Computed values

At the r2SCAN level, H₂O₇P₂Yb (space group C2/c, #15) shows an optical dielectric constant (real part, 633 nm) of 3.2 and an imaginary part of the relative permittivity at 633 nm of 0.08.